Calculations on NpRu6Al5 (Cmmm, no. 65) with r2SCAN yield an E_form of -0.67 eV atom⁻¹.
Calculations on Ti2Mo4Si5 (Ibam, no. 72) with r2SCAN yield an E_form of -0.57 eV atom⁻¹.
Calculations on SrGeSe2 (P21/c, no. 14) with r2SCAN yield an E_form of -1.28 eV atom⁻¹.
Calculations on Pd2Tl (Pnma, no. 62) with r2SCAN yield an E_form of -0.24 eV atom⁻¹.
With r²SCAN+rVV10, we obtain for YSb3Se6 (P21/m) (no spin) an E_form of -0.74 eV atom⁻¹.
With HSE06, we obtain for GaOF (Pmn21) an E_form of -2.28 eV atom⁻¹.
Calculations on aluminum monosulfide (P63/mmc, no. 194) with r²SCAN+rVV10 yield an E_form of -1.01 eV atom⁻¹.
With r²SCAN+rVV10, we obtain for stannite Cu2CdSnTe4 an E_form of -0.24 eV atom⁻¹.
With r2SCAN, we obtain for ScMn2Al5 (I4/mmm, no. 139) an E_form of -0.39 eV atom⁻¹.
Calculations on lithium zinc germanate (Pc, no. 7) with r²SCANh yield an E_form of -2.06 eV atom⁻¹.
Calculations on CoGeS (P21/c) with r2SCAN yield an E_form of -0.36 eV atom⁻¹.
With PBE0, we obtain for AuSbF6 (P-1, no. 2) an E_form of -1.90 eV atom⁻¹.
With r2SCAN, we obtain for BaZnGa (P-6m2, no. 187) an E_form of -0.37 eV atom⁻¹.
Calculations on CuGaTeS (I212121, no. 24) with r2SCAN yield an E_form of -0.46 eV atom⁻¹.
With HSE06, we obtain for Ca3CdO4 (Cmmm, no. 65) an E_form of -2.52 eV atom⁻¹.
With r2SCAN, we obtain for rutile VO2 (P42/mnm) an E_form of -2.62 eV atom⁻¹. When it is measured, the formation enthalpy is -713 kJ/mol, or -2.46 eV/atom (tetragonal).